With r2SCAN meta-GGA, we obtain for Al6 Cu1 Pt3 (11-20) in P3m1, trigonal (8.4 Å film) a surface energy of 1.49 J/m2.
With HISS, we obtain for the (100) surface of ScAlGe in P4/nmm (11.6 Å film) a calculated band gap of 0.00 eV.